Calculated properties

Crystal, Space group, Functional, Result
BeCrEr3S7, "P6_3, No. 173", r2SCAN meta-GGA, elastic constant (C11) 105 GPa; elastic constant (C12) 22.1 GPa; elastic constant (C13) 36.8 GPa; elastic constant (C33) 133 GPa; elastic constant (C44) 47.8 GPa
ordered Hf0.5Zr0.5O2, "I4_1md, No. 109", r2SCAN meta-GGA, elastic constant (C11) 384 GPa; elastic constant (C12) 237 GPa; elastic constant (C13) 66.8 GPa; elastic constant (C33) 306 GPa; elastic constant (C44) 22.3 GPa; elastic constant (C66) 177 GPa
InPd8Sb2, "C2/m, No. 12", r2SCAN meta-GGA, elastic constant (C46) 3.5 GPa
Se4Te3Y4, "C2/m, No. 12", r2SCAN+rVV10, elastic constant (C46) 10.3 GPa